Simulation summary

orthorhombic F4 H2 Sr1 (space group Fddd) by DFT (PBEsol) → calculated bandgap energy 7.41 eV
MnAgIn2Te4 (space group I-42m), +3% biaxial strain in the (001) plane, other dimensions held by DFT (PBEsol) → magnetization M 0.53 μ_B/atom
triclinic Co2 Cu4 Pt1 (space group P1) by EAM (force field) → volume 11.6 Å³/atom
cubic Ba1 Na1 Sb1 Zn1 (space group F-43m) by r2SCAN meta-GGA → polycrystalline Poisson's ratio ν (Hill average) 0.323, longitudinal wave velocity of the polycrystalline aggregate 2.963 km s⁻¹, vt (polycrystal) 1.515 km s⁻¹, θD^el 159.8 K
rhombohedral As4 In7 P1 Sb2 (space group R3m) by BEEF-vdW → calculated bandgap energy 0.00 eV
orthorhombic Al1 Bi1 S1 (space group Cmc21), -3% biaxial strain in the (001) plane by SCAN → calculated bandgap energy 0.00 eV
WSiSe (space group P4/nmm) by HSEsol → calculated bandgap energy 0.00 eV
tetragonal Au1 Ni1 Pd6 (space group P4/mmm), spins ferromagnetic by mBEEF → calculated bandgap energy 0.00 eV
MnNi5Cu2 (space group I4/mmm), at 4 GPa by PBEsol+DMFT → maximum dynamically screened moment of a d shell in the paramagnetic state 3.216 μB, maximum instantaneous local moment of a d shell 3.449 μB
tetragonal Pb3 Se1 Te2 (space group I4/mmm) by r2SCAN meta-GGA → calculated bandgap energy 0.73 eV
trigonal Al3 B3 N3 P2 Sb1 (space group P31m) by r2SCAN meta-GGA → volume 12.3 Å³/atom
hexagonal C6 Fe2 Y1 (space group P6/mmm), on the lattice of YFe2O6 by DFT (PBEsol) → mean density of states in a window of roughly ±0.2 eV centred on EF 0.625 states/eV per atom, spin polarization near EF -22.64 %, maximum atom-resolved spin moment 1.885 μB
orthorhombic Ba1 P2 Ti1 (space group Cmcm) by AM05 → formation energy per atom -1.06 eV/atom
NiIr2Se4 (space group C2/m) by DFT-LDA → calculated bandgap energy 0.00 eV
orthorhombic Hf2 O6 Pb1 Sr1 (space group Imm2) by PBE0 → calculated bandgap energy 5.36 eV
9R perovskite barium metasilicate, +1.5% biaxial strain in the (0001) plane by DFT (PBEsol) (remark: doubtful: two programs disagree under PBEsol) → elastic strain energy 5.188 meV per atom